rhombohedral GaIn<sub>4</sub>As<sub>3</sub>P<sub>2</sub> (space group R3m) (under an applied pressure of 3 GPa) was studied in r²SCAN, where its lattice parameter along the a axis equals 4.137 angstrom, its c lattice constant equals 50.93 angstrom, its crystal density equals 5.384 g/cm^3, its mean distance to the closest neighbouring atom equals 2.512 angstrom, its d<sub>min</sub>(Ga–first shell) equals 2.419 angstrom and its longest Ga bond length in the first coordination shell equals 2.475 angstrom.
orthorhombic Mn<sub>4</sub>GaAl (space group Cmmm) was studied in r²SCAN, where its lattice parameter along the a axis equals 3.928 angstrom, its lattice parameter b equals 8.812 angstrom, its c lattice constant equals 3.928 angstrom, its crystal density equals 7.729 g/cm^3 and its mean distance to the closest neighbouring atom equals 2.398 angstrom.